Calculated properties

An O atom (neighbours Ga at 1.88 Å (which has 4 O), Ga at 1.95 Å (4 O), Zn at 2.06 Å (4 O), Zn at 2.23 Å (5 O)) in amorphous InGaZnO4 of low density (5.53 g/cm³) (defect-free, quenched sample 2, 1 eV broadening, energy scale calibrated to ZnO's measured peak) was studied in r2SCAN with half a core hole (remark: not checked against measurements; a learned potential made the glass), where its peak cross-section of the O K-edge absorption (1st of 2 peaks) equals 1.90 Mb and its peak cross-section of the O K-edge absorption (2nd of 2 peaks) equals 1.03 Mb.